Simulation summary

O-covered W(110) under a strain of +2% was studied in the mean of r2SCAN and BEEF-vdW, where its O adsorption energy at 1/4 ML equals -4.21 eV, its O adsorption energy from 1/4 to 1/2 ML equals -4.16 eV, its O adsorption energy from 1/2 to 1 ML equals -3.63 eV, its change in work function at 1/4 ML equals -0.06 eV, its upright O vibration at 1/4 ML equals 490 cm⁻¹ and its energy of swapping the top two layers under oxygen equals 0.00 eV/atom.